Q: What does r2SCAN molecular dynamics give for one impact of a neutral 50 eV Xe atom on monoclinic HfO₂(1̄11) after fluorination to a coverage of 18.3 F/nm² (normal impact, in-plane distance from the aim point 1.14 Å for F (height 1.0 Å) and 1.30 Å for Hf (depth 0.5 Å), sample at 0 K, depths referenced to the topmost host atom, negative outward) (remark: one trajectory, not a mean)?
A: The potential energy change at 412.5 fs is 18.36 eV and the potential energy change at 454.5 fs is 17.26 eV.

Q: What does r2SCAN+rVV10 give for the reaction Ni* + 2 F* + 2 Hhfac(g) → Ni vacancy + Ni(hfac)2(g) + 2 HF(g) at a top Ni atom (originally bonded to 5 F) on NiF₂(110) slab (1.20 nm² surface cell) (remark: this method missed its lab check on which materials etch; a structure isn't fully relaxed; another spin state is close in energy)?
A: The energy change of the overall reaction per etched atom is 3.57 eV.

Task: estimate the LAK with a full core hole on r2SCAN geometries result for an O atom (neighbours Ga at 1.86 Å (which has 4 O), Zn at 1.91 Å (4 O), In at 2.11 Å (5 O)) in non-crystalline In–Ga–Zn oxide with [In]:[Ga]:[Zn] = 2:3:1 (defect-free quenched configuration #7, spectral broadening 1 eV, measured ZnO peak used as the energy calibration standard) (remark: not checked against measurements; a learned potential made the glass).
Answer: O K-edge XAS peak cross-section (1st of 3 peaks) 1.08 Mb, maximum cross-section σ_max of O K-edge absorption peak 2 of 3 0.86 Mb and peak absorption cross section σ_peak at the oxygen K edge (3rd peak out of 3) 0.47 Mb

Task: estimate the DFT (PBEsol) result for an adsorbed Ti_2 cluster on the clean (001) surface of C54-type TiSi₂ (lowest-energy configuration found, surface reaction allowed) (remark: the same calculation in r2SCAN+rVV10 missed its lab check; may include a change of the surface itself; it reacts with the surface, and a lower structure may well be missing; the thin slab distorts; the surface is metastable, as it has a lower form).
Answer: E_b/n relative to isolated adatoms (positive = attractive) -1.09 eV, excess energy per atom relative to the bulk metal -0.48 eV and E_b = (E_slab + n E_atom − E_cluster/slab)/n 6.31 eV

Task: estimate the r2SCAN meta-GGA result for vacancy-compensated Ba-doped Pca2₁ Hf₀.₇₅Zr₀.₂₅O₂, Ba on 3.12% of cation sites and vacancies on 1.56% of O sites (zero external stress, single Hf₂₃Zr₈BaO₆₃ SQS cell, lowest-lying free (unconstrained) switching path found, 32-f.u. cell) (remark: not checked against measurements; may be too low).
Answer: barrier height for polarization switching 55.5 meV per formula unit

Task: estimate the r2SCAN meta-GGA result for mode I cleavage on (211) in cubic CaO (calcium oxide) [Fm3̄m] (separated between two adjacent mixed Ca–O layers, originally 0.98 Å apart) (remark: not checked against measurements).
Answer: relaxed W_sep (1×1 cell, total for the two surfaces) 4.05 J/m^2, unrelaxed work of separation (both surfaces combined) 6.33 J/m^2, theoretical cohesive strength for rigid-block separation 30.6 GPa, displacement jump at peak traction 0.8 Å and unrelaxed cleavage energy per broken bond 1.39 eV

Q: What does rev-vdW-DF2 give for the band of the O-H stretch of OH bonded to Si and Zr (one mode per cell) at the reacting site before the step Zr-O-H* + HfCl4 → Zr-O-HfCl3* + HCl (earlier: ZrCl4 binds at O-H and loses Cl as HCl, then H2O replaces the grafted group's Cl with OH, releasing HCl (three times)) on α-cristobalite SiO₂(101) surface with 4.9 single silanol groups per nm² (cell area 1.6 nm²)?
A: The mean length of the bonds involved in the stretch is 0.979 Å.

Task: estimate the binary-encounter-Bethe (BEB) theory on Hartree-Fock orbitals with an ωB97M-V threshold result for gaseous Ru(allyl)2 (name: bis(allyl)ruthenium) (remark: not checked against measurements; a ground state's spin is unsure).
Answer: total ionisation cross section σ_ion for 8 eV electrons 0.190 Å² and total ionisation cross section σ_ion for 10 eV electrons 0.829 Å²